Relaxed structures from a DFT study of dicobalt hexacarbonyl tert-butylacetylene adsorbed on α-cristobalite SiO2(101) with 4.9 single silanols per nm²

They can include metastable forms and reference structures, such as a clean host or a free molecule. Learned potentials proposed many of the starting structures, and made any amorphous part.

A slab (C12Co2H26O70Si32), relaxed in r2SCAN+rVV10 with the first 40 atoms held:
142
Lattice="12.8567 0 0 -2.0524 12.6918 0 0 0 32" pbc="T T F"
H 7.08 2.814 5
H 3.353 5.987 5
H -0.375 9.16 5
H 8.755 12.333 5
H 1.73 0.184 5.474
H 10.859 3.357 5.474
H 7.132 6.53 5.474
H 3.405 9.703 5.474
O 5.86 1.102 6.332
O 2.133 4.275 6.332
O 11.262 7.448 6.332
O 7.535 10.621 6.332
Si 6.589 2.542 6.355
Si 2.862 5.715 6.355
Si -0.866 8.888 6.355
Si 8.264 12.061 6.355
Si 2.254 0.294 6.843
O 9.267 0.518 6.773
Si 11.383 3.467 6.843
O 5.539 3.691 6.773
Si 7.656 6.64 6.843
O 1.812 6.864 6.773
Si 3.929 9.813 6.843
O 10.941 10.037 6.773
O 0 2.816 6.898
O 9.129 5.989 6.898
O 5.402 9.162 6.898
O 1.675 12.335 6.898
Si 5.232 0.017 7.345
O 2.383 1.84 7.29
Si 1.505 3.19 7.345
O 11.512 5.013 7.29
Si 10.634 6.363 7.345
O 7.785 8.186 7.29
Si 6.907 9.536 7.345
O 4.058 11.358 7.29
O 7.806 2.577 7.414
O 4.078 5.75 7.414
O 0.351 8.923 7.414
O 9.48 12.096 7.414
Si 9.106 1.719 7.85
O 10.407 2.675 7.863
Si 5.378 4.89 7.852
O 6.678 5.849 7.863
Si 1.65 8.063 7.851
O 2.952 9.019 7.865
Si 10.781 11.239 7.853
O -0.774 12.195 7.863
O 5.243 0.686 8.814
O 1.548 3.835 8.818
O 10.636 7.005 8.827
O 6.911 10.161 8.834
O 8.921 1.13 9.342
O 5.19 4.305 9.346
O 1.45 7.477 9.345
O 10.603 10.674 9.357
O 0.045 2.205 10.225
Si 0.854 3.607 10.249
O 1.756 11.692 10.186
Si 4.569 0.433 10.254
O 9.158 5.393 10.278
Si 9.97 6.793 10.28
O 5.451 8.541 10.308
Si 6.25 9.949 10.287
O -0.149 4.837 10.54
O 3.541 1.622 10.625
O 8.992 8.029 10.624
O 5.251 11.176 10.615
Si 9.4 1.375 10.87
Si 5.661 4.52 10.882
Si 1.922 7.689 10.878
Si 11.081 10.913 10.887
O 10.866 0.758 11.134
O 7.129 3.907 11.14
O 3.388 7.073 11.137
O -0.308 10.297 11.149
O 9.527 2.948 11.198
O 5.775 6.09 11.237
O 2.049 9.26 11.234
O -1.652 12.483 11.239
Si 1.249 10.662 11.336
O 5.733 0.455 11.377
Si 12.409 1.157 11.367
O 1.999 3.62 11.391
Si 8.671 4.306 11.386
O 11.143 6.79 11.395
Si 4.933 7.455 11.401
O 7.415 9.981 11.409
Si -0.397 5.912 11.725
Si 5.016 12.317 11.743
O 8.34 0.617 11.83
Si 3.32 2.762 11.763
O 4.602 3.747 11.829
O 0.866 6.925 11.844
Si 8.756 9.152 11.772
O 10.028 10.15 11.849
O -0.222 1.853 12.824
O 1.531 11.354 12.778
O 8.883 4.91 12.877
O 5.099 8.063 12.901
O -0.73 5.118 13.106
H 2.452 11.355 13.076
H 0.651 1.722 13.219
O 2.951 2.106 13.202
H -0.4 4.214 13.189
H 9.794 4.957 13.194
O 8.417 8.486 13.212
O 4.648 11.649 13.182
H 5.994 8.084 13.264
H 3.494 1.407 13.581
H 9.07 7.906 13.617
H 5.238 10.992 13.563
H 2.062 8.917 13.694
H 1.87 5.989 14.368
O 11.069 7.589 14.476
O -0.922 11.764 14.518
C 1.804 8.954 14.739
C -0.977 8.239 14.963
C -0.472 10.819 14.974
H 4.064 6.916 15.303
O 4.15 0.141 15.385
C 1.52 5.831 15.39
H 0.433 5.906 15.392
O 5.255 9.838 15.544
H 1.793 4.819 15.697
Co 0.167 9.317 15.713
C 2.232 11.744 15.714
C 4.148 9.906 15.833
C 1.801 8.22 15.857
Co 2.451 10.053 16.211
C 3.68 6.699 16.302
C 2.152 6.849 16.351
H 3.951 5.673 16.561
H 4.161 7.369 17.017
C -0.428 9.306 17.393
C 1.648 6.605 17.77
H 0.559 6.663 17.813
C 2.454 10.055 17.998
H 1.948 5.61 18.106
H 2.059 7.335 18.47
O -0.793 9.297 18.475
O 2.474 10.054 19.139

A slab (C12Co2H26O70Si32), relaxed in r2SCAN+rVV10 with the first 40 atoms held:
142
Lattice="12.8567 0 0 -2.0524 12.6918 0 0 0 32" pbc="T T F"
H 7.08 2.814 5
H 3.353 5.987 5
H -0.375 9.16 5
H 8.755 12.333 5
H 1.73 0.184 5.474
H 10.859 3.357 5.474
H 7.132 6.53 5.474
H 3.405 9.703 5.474
O 5.86 1.102 6.332
O 2.133 4.275 6.332
O 11.262 7.448 6.332
O 7.535 10.621 6.332
Si 6.589 2.542 6.355
Si 2.862 5.715 6.355
Si -0.866 8.888 6.355
Si 8.264 12.061 6.355
Si 2.254 0.294 6.843
O 9.267 0.518 6.773
Si 11.383 3.467 6.843
O 5.539 3.691 6.773
Si 7.656 6.64 6.843
O 1.812 6.864 6.773
Si 3.929 9.813 6.843
O 10.941 10.037 6.773
O 0 2.816 6.898
O 9.129 5.989 6.898
O 5.402 9.162 6.898
O 1.675 12.335 6.898
Si 5.232 0.017 7.345
O 2.383 1.84 7.29
Si 1.505 3.19 7.345
O 11.512 5.013 7.29
Si 10.634 6.363 7.345
O 7.785 8.186 7.29
Si 6.907 9.536 7.345
O 4.058 11.358 7.29
O 7.806 2.577 7.414
O 4.078 5.75 7.414
O 0.351 8.923 7.414
O 9.48 12.096 7.414
Si 9.106 1.719 7.85
O 10.407 2.675 7.863
Si 5.378 4.89 7.852
O 6.678 5.849 7.863
Si 1.65 8.063 7.851
O 2.953 9.019 7.865
Si 10.781 11.239 7.852
O -0.774 12.194 7.863
O 5.245 0.685 8.814
O 1.548 3.834 8.819
O 10.636 7.005 8.827
O 6.913 10.162 8.834
O 8.921 1.13 9.342
O 5.19 4.304 9.346
O 1.45 7.477 9.345
O 10.601 10.675 9.357
O 0.052 2.198 10.225
O 1.763 11.686 10.185
Si 4.573 0.429 10.255
Si 0.859 3.602 10.251
O 9.166 5.387 10.277
Si 9.974 6.789 10.28
O 5.46 8.535 10.306
Si 6.255 9.945 10.288
O -0.147 4.829 10.546
O 3.544 1.616 10.628
O 8.992 8.022 10.629
O 5.253 11.169 10.617
Si 9.404 1.372 10.869
Si 5.665 4.517 10.881
Si 1.926 7.686 10.877
Si 11.085 10.909 10.886
O 10.87 0.753 11.128
O 7.133 3.902 11.133
O 3.393 7.069 11.13
O -0.303 10.292 11.14
O 9.531 2.943 11.202
O 5.779 6.086 11.24
O 2.053 9.256 11.237
O -1.648 12.477 11.245
Si 1.252 10.657 11.334
O 5.738 0.451 11.377
Si 12.413 1.152 11.367
O 2.004 3.615 11.392
Si 8.675 4.302 11.385
O 11.149 6.788 11.394
Si 4.937 7.451 11.398
O 7.422 9.978 11.409
Si -0.394 5.91 11.728
Si 5.021 12.312 11.744
O 8.346 0.611 11.829
Si 3.325 2.757 11.765
O 4.608 3.741 11.829
O 0.872 6.919 11.844
Si 8.761 9.148 11.774
O 10.035 10.143 11.849
O -0.221 1.848 12.825
O 1.528 11.351 12.776
O 8.882 4.907 12.876
O 5.099 8.062 12.897
O -0.728 5.12 13.111
H 2.448 11.352 13.078
H 0.648 1.712 13.225
O 2.959 2.103 13.205
H -0.396 4.218 13.199
H 9.792 4.954 13.196
O 8.423 8.486 13.217
O 4.655 11.644 13.184
H 5.992 8.084 13.264
H 3.504 1.408 13.585
H 9.082 7.916 13.626
H 5.245 10.984 13.559
H 2.098 8.92 13.686
H 1.859 5.985 14.35
O 11.115 7.621 14.466
O -0.866 11.785 14.595
C 1.853 8.951 14.735
C -0.926 8.256 14.965
C -0.414 10.829 15.027
H 4.092 6.889 15.222
O 4.226 0.128 15.382
C 1.541 5.825 15.382
H 0.455 5.909 15.42
O 5.319 9.811 15.522
H 1.816 4.809 15.676
Co 0.229 9.313 15.73
C 2.307 11.73 15.712
C 1.86 8.209 15.848
C 4.214 9.882 15.819
C 3.737 6.668 16.231
Co 2.521 10.038 16.207
C 2.212 6.833 16.326
H 4.005 5.639 16.476
H 4.246 7.329 16.935
C -0.351 9.273 17.416
C 1.751 6.588 17.761
H 0.664 6.658 17.839
C 2.535 10.036 17.993
H 2.05 5.589 18.082
H 2.192 7.31 18.449
O -0.707 9.246 18.501
O 2.562 10.034 19.135
